Calculated properties

## Si(100)-(2×1), with one OH and one H on each dimer, and every OH on the same side of the row, recoil ejection of H from the surface, H recoil perpendicular to and away from the surface, outermost site, 1 H–O surface bond, cell area 1.18 nm², 0 K
r2SCAN molecular dynamics results
remark: this method missed its lab check on differences between elements' cohesive energies; from the kinematics of one elastic head-on hit from behind, so not a sputtering threshold
minimum He ion energy to give the threshold recoil: 8.31 eV
minimum Ne ion energy to give the threshold recoil: 29.5 eV
minimum Ar ion energy to give the threshold recoil: 55.6 eV
minimum Kr ion energy to give the threshold recoil: 114 eV
minimum Xe ion energy to give the threshold recoil: 177 eV
minimum electron energy to give the threshold recoil: 2.45 keV